Calculated properties

- H at the [11̄0]-tilt Σ3 (111) symmetric grain boundary in bcc W, solute in interstitial positions, 2.87 per nm² of boundary area: PBEsol + Landauer transport (remark: the same calculation in r2SCAN missed its lab check on pure metals' clean boundaries; may not be converged) ΔγGB (specific resistance change from the clean GB) 0.040 fΩ m², ASR (area-specific resistance) 1.45 fΩ m², average electron reflection coefficient 57.4 %, Landauer conductance per unit area 0.3954 ×10¹⁵ S/m²
- Cu at the Σ9 (114)[1-10] symmetric tilt grain boundary in fcc Rh, substituting for Rh, 0.82 solute atoms per nm²: r²SCAN + Landauer transport (remark: this method missed its lab check on pure metals' clean boundaries; may not be converged) ΔγGB (specific resistance change from the clean GB) 0.023 fΩ m², ASR (area-specific resistance) 0.433 fΩ m², average electron reflection coefficient 50.7 %, Landauer conductance per unit area 1.171 ×10¹⁵ S/m²